First-principles data

Crystal; Symmetry; Theory; Cell volume per atom [Å3/atom]
Cs1 S3 Se3; C2/c; r2SCAN+rVV10; 31.0